When a two-dimensional (2D) nanosheet of In3GaSe3S (Pmc21, no. 26) (1L) is calculated with HSE06+D3, the theoretical energy gap is 2.43 eV.